Calculated properties

Cs2AuBi [Cmme, no. 67] by r2SCAN+rVV10 => theoretical energy band gap 1.04 eV
TlLuS2 [P-3m1, no. 164] by HSE06 => theoretical energy band gap 1.18 eV
Li2TeCl6 [P-31m] by r²SCAN => theoretical energy band gap 2.83 eV
beta-dipotassium ditelluride [P6_3/mmc, no. 194] by DD-r2SCANH with spin-orbit coupling => theoretical energy band gap 1.82 eV
KNi4Te4 [I4/mmm, no. 139] by r2SCAN+rVV10 => theoretical energy band gap 0.00 eV
CZGeSe [P-42c, no. 112] by HSE06 => theoretical energy band gap 0.17 eV; vs measured: Cu2ZnGeSe4 (phase not stated): band gap 1.63 eV (direct)
NaHfON [R3m, no. 160] by HSE06 => theoretical energy band gap 4.79 eV
NaLuW [C2/c, no. 15] by r²SCAN => theoretical energy band gap 3.94 eV
Cs2HgPdCl6 [I4/mmm, no. 139] by GGA-PBE => theoretical energy band gap 1.27 eV
Be7Se4S3 [P63] by DD-RSH-CAM with spin-orbit coupling => theoretical energy band gap 4.59 eV
HfVW [P3m1, no. 156] by GGA-PBE => theoretical energy band gap 0.00 eV
barium lanthanum indate [P2_1, no. 4] by HSE06 => theoretical energy band gap 4.22 eV